First-principles data

DFT-r2SCAN gives tetragonal lanthanum vanadate an optical permittivity ε_opt of 3.91, a lowest zone-centre optical mode frequency of 84 cm^-1 and an ω_max(Γ) with LO–TO splitting of 942 cm^-1.